First-principles data

* MgO, F on the O site neighboring Sc on the Mg site, charge +1, spin 1/2, about C2v symmetry, nucleus: Mg with 6 O at 2.10 to 2.13 Å, 2.97 Å from the atom with the most spin, mean of 2 alike: r2SCAN on HSE06 geometries (remark: the isotropic part lacks core polarization) ²⁵Mg isotropic hyperfine coupling constant 0.41 MHz, b(²⁵Mg) = (A∥ − a)/2 -0.20 MHz
* 4H-SiC (space group P6₃mc), Ga on the Si site neighboring Mg on the Si site, 4H polytype, charge 0, spin 3/2, on the hexagonal site of Si and the quasi-cubic site of Si, about Cs symmetry, nucleus: Mg with 4 C at 2.08 to 2.17 Å, part of the defect, 2.08 Å from the atom with the most spin: hybrid DFT (HSE06) (remark: the isotropic part lacks core polarization) ²⁵Mg isotropic hyperfine coupling constant 9.36 MHz, b(²⁵Mg) = (A∥ − a)/2 0.51 MHz